{"compound": "a free-standing (011) film of 8 cation layers cut from polar orthorhombic (Pca21) ZrO2", "system": "polar axis c, at -1.5% biaxial strain, with 1 × (OH⁻ added on the positive face and H⁺ added on the negative face) per 37 Å² cell", "method": "r2SCAN+rVV10", "remark": "not checked against measurements; sensitive to the arrangement of H", "vacuum level at the polarization's positive face minus that at its negative face [eV]": 0.88}
{"compound": "a free-standing (111) film of 5 cation layers cut from polar orthorhombic (Pca21) HfO2", "system": "polar axis c, with 2 × (O replaced by NH) on each face per 45 Å² cell", "method": "PBEsol on r2SCAN+rVV10 geometries", "remark": "not checked against measurements; sensitive to the arrangement of H", "vacuum level at the polarization's positive face minus that at its negative face [eV]": -1.38}
{"compound": "substrate-free Hf0.5Zr0.5O2 film with a thickness of 5 cation layers, cut parallel to the (111) plane of the polar Pca21 crystal", "system": "spontaneous polarization along c, Hf/Zr/Hf/Zr plane sequence, top and bottom surfaces each with 4 H2O added per 45 Å²", "method": "r2SCAN on r2SCAN+rVV10 geometries", "remark": "not checked against measurements; some molecules are loosely bound and turn easily; sensitive to the arrangement of H", "vacuum level at the polarization's positive face minus that at its negative face [eV]": -1.46}